Computed values

Formula; Space group; Case; Theory; Remark; Lowest zone-center optical phonon frequency (negative if imaginary) [cm⁻¹]
Cs2PtH3F3; Fmm2; -; PET-MAD-S 1.6 (machine-learned potential); -; 68.76
HfZrTiN3; Imm2; -; SevenNet-l3i5 (machine-learned potential); -; 128.9
TlGaSeTe; R3m; -; MACE-MPA-0+D3(BJ) (machine-learned potential); -; 36.71
ordered Al0.75In0.25P; P-43m; -; LDA; -; 92.97
trigonal Se; P3_121; -; PET-OMAD-S (machine-learned potential); doubtful: it relaxed to a cell whose proportions differ from the given one's by over 8%; 114.9
TaMoC2; P-3m1; -; r2SCAN; -; 141.5
Ge2Si; I-4m2; +2% biaxial strain in the (110) plane, other dimensions held; PBEsol; -; 81.08
Tl2Na3Ag3Se4; Cm; -; MACE-MPA-0 (machine-learned potential); -; 19.40
ordered MgSe0.75Te0.25; P3m1; -; SevenNet-0 (machine-learned potential); -; 36.73
RbInS2; I4/mcm; -; MACE-MPA-0 (machine-learned potential); -; 42.52
beta-MgCl2; -; (0001)-plane biaxial strain: +1.5%; PET-OMat-S+D3(BJ) (machine-learned potential); -; 158.6
TiWCN; R3m; -; PET-OMAD-S (machine-learned potential); -; 193.8